Simulation summary

GGA-PBEsol run on Ag2HgZrTe4 (space group #121) finished: computed smallest direct gap = 0.394 eV
r2SCAN+rVV10+SOC run on InGaSc2N4 (space group #160) finished: computed smallest direct gap = 1.655 eV
GGA-PBEsol run on LiYRhP (space group #216) finished: computed smallest direct gap = 1.019 eV
HSE run on YSc2InN4 (space group #25), +2% biaxial strain in the (010) plane finished: computed smallest direct gap = 1.725 eV
r2SCAN+SOC run on kesterite-type CZTS finished: computed smallest direct gap = 0.468 eV
M11 run on MgCd2SSe2 (space group #156) finished: computed smallest direct gap = 6.497 eV
WC run on KNbO3 (space group Amm2), -1.6% biaxial strain in the (010) plane finished: computed smallest direct gap = 2.988 eV
rVV10 run on In2Ga2Se3Te (space group #8) (remark: doubtful: the gap is so narrow that the bands may be crossed or inverted) finished: computed smallest direct gap = 0.155 eV
HSE run on SrZnSi2N4 (space group #82) finished: computed smallest direct gap = 3.268 eV
HSE run on HgZn2Se3 (space group #44) finished: computed smallest direct gap = 1.362 eV
WC run on CdZn3Se2Te2 (space group #160) (remark: doubtful: the gap is so narrow that the bands may be crossed or inverted) finished: computed smallest direct gap = 0.024 eV
HSE run on half-Heusler TiPtGe (space group F-43m) finished: computed smallest direct gap = 2.563 eV